compound & symmetry & system & method & remark & result & lab value \\
\hline
BaSi & - & (100)-oriented film, around 8 Å in thickness & GGA-PBE & - & density of states N(E) averaged over approximately E$_F$ ± 0.2 eV 0.869 states/eV per atom & - \\
(100) tetragonal ordered Ge$_{0.5}$Si$_{0.5}$O$_2$ surface & P$\bar{4}$2$_1$m & film thickness 6.5 Å & HSE06@PBE & - & calculated band-gap energy 4.88 eV & - \\
HfNbAl6 & C2/m & Ge substituting for Al (next to 8 Al, 3 Hf and 1 Nb), 1 in 18 & r²SCAN & - & density of states N(E) averaged over approximately E$_F$ ± 0.4 eV 0.217 states/eV per atom & - \\
alpha-quartz SiO$_2$ & P3$_2$21 & - & HSE06@PBE & - & calculated band-gap energy 7.53 eV & band gap 9.0 eV (quartz, approximate) \\
orthorhombic ordered Ga$_{0.5}$Al$_{0.5}$N & Pmc2$_1$ & - & r²SCAN & doubtful: it includes the strain energy of another functional's geometry & heat of formation -1.18 eV/atom & - \\
monoclinic ordered AlSe$_{0.875}$S$_{0.125}$ & Cm & neutral S$_\text{Se}$ (site 1 of 7), vs. pure elements, 32 atoms/cell & PBE+D3(BJ) & - & defect formation energy -0.52 eV & - \\
CoAgAs2 & P-3m1 & (11-20) surface, 7.6 Å film & LDA & - & density of states N(E) averaged over approximately E$_F$ ± 0.2 eV 0.784 states/eV per atom & - \\
(100) orthorhombic ordered W$_{0.5}$Mo$_{0.5}$ surface & Cmmm & film thickness 4.8 Å & EAM (force field) & - & surface energy γ 2.76 J/m2 & - \\
rhombohedral TaSiC$_2$ & R3m & - & MACE-MPA-0 (machine-learned potential) & without LO-TO splitting & highest-frequency Γ mode without LO–TO splitting 645 cm⁻¹ & - \\
Pt2Bi3Sb & R-3 & (0001) surface, 7.9 Å film & GGA-PBEsol & - & avg. NN distance r$_{NN}$ 2.815 Å; slab thickness between the outermost nuclei 6.231 Å; shortest interatomic distance 2.789 Å & - \\
trigonal ordered Mg$_{0.25}$Zn$_{0.75}$O & P3m1 & - & GGA-PBEsol & - & a-axis lattice constant 3.247 Å; unit-cell edge length c 10.35 Å & - \\
(001) rutile HfO$_2$ surface & - & film thickness 8.0 Å & RPBE & - & ionization energy 4.79 eV & - \\